First-principles data

The reaction [C4H10O3Si]H* + Hf(NMe2)4 → [C4H10O3Si]Hf(NMe2)3* + HNMe2 (Hf(NMe2)4 = tetrakis(dimethylamido)hafnium) at a full inhibitor layer of butyltrihydroxysilane (bound by Si(nBu)(OH)3 + OH* → SiC4H11O3* + H2O; 4.2 per nm²), less one molecule per cell, on amorphous HfO2 with 6.7 OH per nm² (1.19 nm² cell, gas at 10 Pa) was studied in transition-state theory on ωB97M-V//r²SCAN+rVV10 (remark: not checked against measurements; one patch of a glass that a learned potential made; the reference layer relaxed to a lower form; with estimated vibrations), where its activation energy for reaction out of the adsorbed state from the Arrhenius equation at 250 °C equals 0.05 eV, its common logarithm of the forward reaction rate coefficient (per second, from the adsorbed state) at 250 °C equals 9.9, its log10 of the backward rate constant (s⁻¹) at 250 °C equals 5.7 and its log10 of the reactive sticking coefficient at 250 °C equals -0.4.
Within r²SCAN+rVV10, the reaction HfCp2Me2 → C12H15Hf* + H* (by C-H scission; HfCp2Me2 = bis(cyclopentadienyl)dimethylhafnium) at a full inhibitor layer of (dimethylamino)trimethylsilane (bound by SiMe3(NMe2) → SiC5H14N* + ½ H2; 1.9 per nm²) on bare Ru(0001) slab (surface cell area 1.57 nm²) (remark: the inhibitors move aside, over an unknown barrier) is found to have a q$_{B}$(reacting Ru, TS) from Bader charge analysis of 0.06 e, a q$_{B}$(reacting C, TS) from Bader charge analysis of -0.28 e and a q$_{B}$(reacting H, TS) from Bader charge analysis of -0.01 e.
Within r²SCAN+rVV10, the reaction Ru(tmm)(CO)3 → Ru(tmm)(CO)2* + CO* (Ru(tmm)(CO)3 = tricarbonyl(trimethylenemethane)ruthenium) at a full inhibitor layer of diethyl disulfide (bound by Et2S2 → 2 C2H5S*; 2.8 per nm²) on bare (100) face of TiN (surface cell area 1.78 nm²) (remark: not checked against measurements) is found to have a transition-state energy relative to the separated reactants of 1.97 eV, a ΔE$_{TS}$ = E$_{TS}$(with inhibitor) − E$_{TS}$(without inhibitor), best site on each surface of 2.74 eV and a reaction energy from the separated reactants to the adsorbed products of 0.75 eV.
The reaction [C6H6N]* + ZnEt2 → Et* + [C6H6N]ZnEt (ZnEt2 = diethylzinc) at a full inhibitor layer of aniline (bound by aniline + OH* → C6H6N* + H2O; 4.5 per nm²) on OH-terminated amorphous Al$_{2}$O$_{3}$ (7.2 OH nm⁻²) (1.11 nm² surface unit cell, gas-phase pressure of 10 Pa) was studied in transition-state theory on rev-vdW-DF2//r²SCAN+rVV10 (remark: not checked against measurements; a higher saddle may lie on the way; one patch of a glass that a learned potential made; the slab has a lower form; with estimated vibrations), where its base-10 logarithm of the per-site net rate in s⁻¹ at 150 °C, assuming no competing reactions equals -29.2, its base-10 logarithm of the per-site net rate in s⁻¹ at 250 °C, assuming no competing reactions equals -23.8 and its base-10 logarithm of the per-site net rate in s⁻¹ at 350 °C, assuming no competing reactions equals -20.2.
Within r²SCAN+rVV10, the reaction [C6H5N]H* + Al(iBu)3 → [C6H5N]Al(iBu)2* + isobutane (Al(iBu)3 = triisobutylaluminium) at a full inhibitor layer of aniline (bound by aniline → C6H6N* + ½ H2; 2.6 per nm²) on bare Mo(110) slab (surface cell area 1.54 nm²) is found to have a d$_{TS}$(H–C), reacting atoms of 1.41 Å, a d$_{TS}$(Al–N), reacting atoms of 3.11 Å, a d$_{TS}$(N–H), reacting atoms of 1.38 Å and a d$_{TS}$(Al–C), reacting atoms of 2.21 Å.
The initial uptake of Mo(CO)6 with no inhibitor on bare Mo(110) versus α-cristobalite SiO2(101) with 4.9 Si-H per nm² (partial pressure of the precursor: 10 Pa) was studied in transition-state theory on rev-vdW-DF2//r²SCAN+rVV10 (no better than guessing on published processes) (remark: this method missed its lab check on sticking probabilities; first steps on ideal surfaces, not a film's selectivity; this approach missed its lab check on selectivity; uptake on H-terminated cristobalite may be too low; uptake on Mo(110) may be too high), where its log10 of the uptake rate on Mo(110) over that on H-terminated cristobalite (150 °C) equals 19.6, its log10 of the uptake rate on Mo(110) over that on H-terminated cristobalite (250 °C) equals 16.4 and its log10 of the uptake rate on Mo(110) over that on H-terminated cristobalite (350 °C) equals 14.3.
Within transition-state theory on HSE06-D3(BJ)//r²SCAN+rVV10, the reaction O-H* + MoOCl4 → O-MoOCl3* + HCl on hydroxylated rutile SnO2(110), with 4.7 terminal OH and 4.7 bridging OH per nm² (1.29 nm² cell, gas at 10 Pa) (remark: not checked against measurements; a lower, reacted state exists; other bonds change too; sensitive to the slab's thickness) is found to have an Arrhenius activation energy for product desorption into the gas phase at 250 °C of 0.43 eV and a log10 of the desorption rate constant of the gaseous product in s⁻¹ at 250 °C of 10.5.
The reaction Mo(NMe2)3* + H2 → MoH(NMe2)2* + HNMe2 (with further changes of bonds) on hydroxylated monoclinic ZrO2(-111), with 4.5 bridging OH per nm², carrying the product of O-H* + Mo(NMe2)4 → O-Mo(NMe2)3* + HNMe2 (1.33 nm² cell) was studied in ωB97M-V//r²SCAN+rVV10 (remark: not checked against measurements; other bonds change too; the precursor's own reaction is doubtful), where its ΔE, separated reactants → separated products equals 0.88 eV.
Within transition-state theory on optB88-vdW//r²SCAN+rVV10, the reaction [C6H6N]* + SiH3(NSi2H6) → NSi2H6* + [C6H6N]SiH3 at a full inhibitor layer of aniline (bound by aniline → C6H6N* + ½ H2; 5.4 per nm²) on bare Cu(111) (1.48 nm² cell, gas at 10 Pa) (remark: not checked against measurements; a surface atom is drawn up, over an unknown barrier; an inhibitor lifts off the surface, over an unknown barrier; from a constrained structure, not a true saddle; the final products' energy is unknown; with estimated vibrations) is found to have a base-10 logarithm of the per-site net rate in s⁻¹ at 150 °C, assuming no competing reactions of -24.5, a base-10 logarithm of the per-site net rate in s⁻¹ at 250 °C, assuming no competing reactions of -20.2 and a base-10 logarithm of the per-site net rate in s⁻¹ at 350 °C, assuming no competing reactions of -17.3.
Within optB88-vdW//r²SCAN+rVV10, the reaction O-[C3H9Si]* + Mn(iPr-amd)2 → O-Mn(iPr-amd)* + [C3H9Si]iPr-amd (Mn(iPr-amd)2 = bis(N,N'-diisopropylacetamidinato)manganese) at a full inhibitor layer of (dimethylamino)trimethylsilane (bound by SiMe3(NMe2) + H* → SiC3H9* + C2H7N; 2.8 per nm²) on amorphous SiO2 with 4.1 OH per nm² (1.45 nm² cell) (remark: not checked against measurements; one patch of a glass that a learned potential made; the slab has a lower form) is found to have a reaction energy from the separated reactants to the adsorbed products of 0.85 eV and a ΔE, separated reactants → separated products of 0.56 eV.
TiCl4 adsorbed on a full inhibitor layer of acetylacetone (enol) (bound by Hacac + OH* → C5H7O2* + H2O; 2.0 per nm²), less one molecule per cell, on amorphous TiO2 with 4.1 OH per nm² (1.46 nm² cell) was studied in transition-state theory on optB88-vdW//r²SCAN+rVV10 (remark: not checked against measurements; a better pose may have been missed; one patch of a glass that a learned potential made; with estimated vibrations), where its Arrhenius activation energy of molecular desorption at 250 °C equals 0.98 eV, its log10(k$_{des}$/s⁻¹) for molecular desorption at 150 °C equals 5.6, its log10(k$_{des}$/s⁻¹) for molecular desorption at 250 °C equals 7.9 and its log10(k$_{des}$/s⁻¹) for molecular desorption at 350 °C equals 9.4.
Within transition-state theory on optB88-vdW//r²SCAN+rVV10, the reaction C2H5O* + H2O → EtOH + OH* at a full inhibitor layer of ethanol (bound by EtOH → C2H5O* + ½ H2; 4.2 per nm²) on bare Pt(111) slab (1.67 nm² surface unit cell, gas-phase pressure of 10 Pa) (remark: r2SCAN+rVV10 missed its lab check on layers' densities and losses; other bonds change too; the loss may only thin the layer) is found to have a base-10 logarithm of the per-site net rate in s⁻¹ at 150 °C, assuming no competing reactions of -6.8, a base-10 logarithm of the per-site net rate in s⁻¹ at 250 °C, assuming no competing reactions of -5.2, a base-10 logarithm of the per-site net rate in s⁻¹ at 350 °C, assuming no competing reactions of -4.1 and a base-10 logarithm of the per-site net rate in s⁻¹ at 450 °C, assuming no competing reactions of -3.3.
The reaction Mo(C6H6)2 → Mo(C6H6)* + C6H6 on amorphous MoO3 with 4.1 OH per nm² (a model of molybdenum's native oxide) (1.46 nm² cell, gas at 10 Pa) was studied in transition-state theory on optB88-vdW//r²SCAN+rVV10 (remark: r2SCAN+rVV10 missed its lab check on sticking probabilities; a higher saddle may lie on the way; a lower path may exist; a structure isn't fully relaxed; from a constrained structure, not a true saddle; its electronic state is in doubt; one patch of a glass that a learned potential made; other bonds change too; the path was followed in a higher electronic state; with estimated vibrations), where its base-10 logarithm of the per-site net rate in s⁻¹ at 150 °C, assuming no competing reactions equals 3.0, its base-10 logarithm of the per-site net rate in s⁻¹ at 250 °C, assuming no competing reactions equals 4.1, its base-10 logarithm of the per-site net rate in s⁻¹ at 350 °C, assuming no competing reactions equals 4.1 and its base-10 logarithm of the per-site net rate in s⁻¹ at 450 °C, assuming no competing reactions equals 4.1.
The reaction Si-H* + MoO2Cl2 → Si-Cl* + MoHO2Cl on hydrogen-terminated silicon (110) surface with one H atom on each topmost Si (1.25 nm² surface unit cell, gas-phase pressure of 10 Pa) was studied in transition-state theory on r²SCAN+rVV10 (remark: this method missed its lab check on sticking probabilities), where its activation energy for reaction out of the adsorbed state from the Arrhenius equation at 250 °C equals 1.31 eV, its common logarithm of the forward reaction rate coefficient (per second, from the adsorbed state) at 250 °C equals -0.7, its log10 of the backward rate constant (s⁻¹) at 250 °C equals 4.0 and its log10 of the reactive sticking coefficient at 250 °C equals -14.7.
The reaction MoO2Cl2 → MoO2Cl* + Cl* on dimerized Ge(100)-(2×1) surface saturated with one H atom per dimer atom (surface cell area 1.28 nm²) was studied in HSE06-D3(BJ)//r²SCAN+rVV10 (remark: r2SCAN+rVV10 missed its lab check on barriers; a lower path may exist), where its activation barrier relative to the adsorbed state equals 1.80 eV and its transition-state energy relative to the separated reactants equals 1.13 eV.
Within transition-state theory on r²SCAN+rVV10, the reaction O-H* + Ru(EtCp)2 → O-Ru(EtCp)* + EtCpH (Ru(EtCp)2 = bis(ethylcyclopentadienyl)ruthenium) on hydroxylated hexagonal La2O3(0001), with 10.0 OH per nm² (1.20 nm² cell, gas at 10 Pa) (remark: this method missed its lab check on sticking probabilities; the slab has a lower form; the surface has many forms, and lower ones may exist) is found to have an activation energy for reaction out of the adsorbed state from the Arrhenius equation at 250 °C of 2.17 eV, a base-10 logarithm of the Arrhenius A factor for reaction from the adsorbed precursor state in s⁻¹ at 250 °C of 12.3, a common logarithm of the forward reaction rate coefficient (per second, from the adsorbed state) at 250 °C of -8.6, a log10 of the backward rate constant (s⁻¹) at 250 °C of 10.2 and a log10 of the reactive sticking coefficient at 250 °C of -17.8.
The reaction Ru(cymene)(chd·H)* + H2 → RuH(cymene)* + chd·H2 on AlN(0001), with NH2 on three in four of the top Al atoms and NH3 on the rest, carrying the product of N-H* + Ru(cymene)(chd) → N-Ru(cymene)(chd·H)* (1.00 nm² cell) was studied in HSE06-D3(BJ)//r²SCAN+rVV10 (remark: not checked against measurements; the polar slab has an unscreened field; the precursor's own reaction is doubtful), where its reaction energy from the separated reactants to the adsorbed products equals -1.26 eV, its ΔE, separated reactants → separated products equals -0.46 eV, its net reaction energy with reactants and products at infinite separation and the surface annealed equals -0.67 eV and its energy required to desorb the gaseous product equals 0.80 eV.
H2 adsorbed on O-Ru(EtCp)*-modified a-Ta$_{2}$O$_{5}$ (4.7 OH per square nanometre), the chemisorbed product of O-H* + Ru(EtCp)(NC4H4) → O-Ru(EtCp)* + pyrrole (surface cell area 1.27 nm²) was studied in HSE06-D3(BJ)//r²SCAN+rVV10 (remark: not checked against measurements; one patch of a glass that a learned potential made; the slab has a lower form), where its energy change on adsorption of the intact molecule (negative if bound) equals -0.38 eV.
Within transition-state theory on r²SCAN+rVV10, the reaction C2H5S* → C2H5* + S* at a full inhibitor layer of diethyl sulfide (bound by Et2S → C2H5S* + C2H5*; 2.7 per nm²) on bare W(110) slab (surface cell area 1.48 nm²) (remark: this method missed its lab check on layers' densities and losses; the products may lie far above their lowest places; with estimated vibrations) is found to have a log10 of the backward rate constant (s⁻¹) at 250 °C of 2.0.
The reaction [C4H9O3P]H* + Ru(EtCp)2 → [C4H9O3P]Ru(EtCp)* + EtCpH (Ru(EtCp)2 = bis(ethylcyclopentadienyl)ruthenium) at a full inhibitor layer of butylphosphonic acid (bound by BuPO3H2 → PC4H10O3* + ½ H2; 5.4 per nm²) on bare Co(0001) slab (1.47 nm² surface unit cell, gas-phase pressure of 10 Pa) was studied in transition-state theory on rev-vdW-DF2//r²SCAN+rVV10 (remark: not checked against measurements; from a constrained structure, not a true saddle; with estimated vibrations), where its common logarithm of the forward reaction rate coefficient (per second, from the adsorbed state) at 250 °C equals -62.6.
Within r²SCAN+rVV10, tetrakis(dimethylamido)hafnium adsorbed on a full inhibitor layer of butanethiol (bound by BuSH → C4H9S* + H*; 3.6 per nm²) on bare CoSi2(111), ending in a Si-Co-Si trilayer (1.10 nm² cell) is found to have a minimum distance between hydrogen atoms of the molecule and hydrogen atoms of the inhibitors of 2.18 Å, a Hf height of the precursor above the pristine layer's top heavy atom of 1.3 Å and a Bader charge of the adsorbate of 0.02 e.
The reaction [C2H5O]* + HfCl4 → Cl* + [C2H5O]HfCl3 at a full inhibitor layer of ethanol (bound by EtOH → C2H5O* + ½ H2; 7.8 per nm²), less one molecule per cell, on clean c-TaN(100), distorted (1.54 nm² surface unit cell, gas-phase pressure of 10 Pa) was studied in transition-state theory on optB88-vdW//r²SCAN+rVV10 (remark: not checked against measurements; a higher saddle may lie on the way; an unconfirmed saddle; its electronic state is in doubt; the ideal slab's distortion is peculiar to this cell; with estimated vibrations), where its activation energy for reaction out of the adsorbed state from the Arrhenius equation at 250 °C equals 2.59 eV, its common logarithm of the forward reaction rate coefficient (per second, from the adsorbed state) at 250 °C equals -13.4 and its log10 of the reactive sticking coefficient at 250 °C equals -26.1.
The reaction O-H* + HfCl4 → O-HfCl3* + HCl at a full inhibitor layer of (dimethylamino)trimethylsilane (bound by SiMe3(NMe2) + H* → SiC3H9* + C2H7N; 2.8 per nm²) on model of the native oxide film on cobalt, wurtzite CoO(0001) with bridging OH at a surface density of 5.7 nm⁻² (1.40 nm² surface unit cell, gas-phase pressure of 10 Pa) was studied in transition-state theory on HSE06-D3(BJ)//r²SCAN+rVV10 (remark: not checked against measurements; from a constrained structure, not a true saddle; the inhibitors move aside, over an unknown barrier; the top may be a constrained point on the way into the layer; with estimated vibrations), where its common logarithm of the forward reaction rate coefficient (per second, from the adsorbed state) at 250 °C equals -3.8.
Within transition-state theory on optB88-vdW//r²SCAN+rVV10 (no better than guessing on published processes), the initial uptake of MoOCl4 with no inhibitor on monolayer-H-covered Ru(0001) (fcc hollow sites) versus amorphous SiO$_{2}$ with 4.1 OH per nm² (partial pressure of the precursor: 10 Pa) (remark: r2SCAN+rVV10 missed its lab check on sticking probabilities; first steps on ideal surfaces, not a film's selectivity; one patch of a glass that a learned potential made; the limits are for a further step that takes 1 s or no time; the slab has a lower form; this approach missed its lab check on selectivity; uptake on H-covered Ru may be too low) is found to have a lower limit of the decimal logarithm of the uptake rate on Ru covered with H relative to that on SiO$_{2}$ at 250 °C of -13.5, a lower limit of the decimal logarithm of the uptake rate on Ru covered with H relative to that on SiO$_{2}$ at 400 °C of -13.0, a lower limit of the decimal logarithm of the uptake rate on Ru covered with H relative to that on SiO$_{2}$ at 550 °C of -12.6, an upper limit of the decadic logarithm of the H-covered Ru/SiO$_{2}$ uptake rate ratio at 250 °C of -2.4, an upper limit of the decadic logarithm of the H-covered Ru/SiO$_{2}$ uptake rate ratio at 400 °C of -1.7 and an upper limit of the decadic logarithm of the H-covered Ru/SiO$_{2}$ uptake rate ratio at 550 °C of -1.1.
Within HSE06-D3(BJ)//r²SCAN+rVV10, the reaction N-H* + Hf(NMe2)4 → N-Hf(NMe2)3* + HNMe2 (Hf(NMe2)4 = tetrakis(dimethylamido)hafnium) at a full inhibitor layer of (3-aminopropyl)triethoxysilane (bound by APTES → SiC9H22NO3* + H*; 1.7 per nm²) on amorphous Si$_{3}$N$_{4}$ film surface with NH$_{2}$ and NH site densities of 4.3 and 4.3 nm⁻², respectively (surface cell area 1.16 nm²) (remark: not checked against measurements; an unconfirmed saddle; its edge-sharing tetrahedra may be unusually reactive; one patch of a glass that a learned potential made; the reference layer relaxed to a lower form; the slab has a lower form) is found to have a transition-state energy relative to the separated reactants of 0.00 eV, an activation barrier relative to the adsorbed state of 0.85 eV and a ΔE$_{TS}$ = E$_{TS}$(with inhibitor) − E$_{TS}$(without inhibitor), best site on each surface of 0.93 eV.
The reaction HfCl4 → HfCl3* + Cl* (opening one of the surface's Si-Si bonds) on Si$_{0.5}$Ge$_{0.5}$(100) with OH on the Si end and H on the Ge end of each dimer, placed on alternate sides of the row (surface cell area 1.22 nm²) was studied in r²SCAN+rVV10 (remark: this method missed its lab check on barriers; a lower path may exist; one random arrangement of the alloy), where its activation barrier relative to the adsorbed state equals 2.80 eV and its transition-state energy relative to the separated reactants equals 1.58 eV.
The reaction HfCl4 → HfCl3* + Cl* at a full inhibitor layer of aniline (bound by aniline → C6H6N* + ½ H2; 2.4 per nm²), less one molecule per cell, on bare Ta(110) slab (surface cell area 1.23 nm²) was studied in rev-vdW-DF2//r²SCAN+rVV10 (remark: not checked against measurements), where its transition-state energy relative to the separated reactants equals -2.41 eV, its activation barrier relative to the adsorbed state equals 0.53 eV, its ΔE$_{TS}$ = E$_{TS}$(with inhibitor) − E$_{TS}$(without inhibitor), best site on each surface equals 0.42 eV and its reaction energy from the separated reactants to the adsorbed products equals -2.42 eV.
Within optB88-vdW//r²SCAN+rVV10, an inhibitor layer of butanethiol (bound by BuSH + OH* → C4H9S* + H2O) on GaN(0001), with OH on three in four of the top Ga atoms and H2O on the rest (1.05 nm² cell) (remark: r2SCAN+rVV10 missed its lab check on layers' densities and losses; the slab has a lower form; this layer may not form) is found to have an incremental reaction energy per molecule from 0 to 1 molecules per nm² of -0.33 eV.